DFT results

## InGaZnO4 in a low-density amorphous state at 5.53 g/cm³, Ga atom (neighbours O at 1.83, 1.91 and 1.95 Å; H at 1.54 Å; nearest metal Ga at 2.68 Å; 1.54 Å from the defect) at interstitial H (charge -1; as H on metal; nearest metals Ga at 1.5 Å, Ga at 2.5 Å, Ga at 2.6 Å, Zn at 3.2 Å and Ga at 3.4 Å)
HSE06 ΔSCF on r²SCAN geometries results
remark: not checked against measurements; a learned potential made the glass; usually not the lowest form at this charge; includes a lasting rearrangement of the glass; without the cell's charged background, about 0.2 eV higher per unit of positive charge
Ga 2p binding energy relative to the average for gallium in the defect-free film: 0.16 eV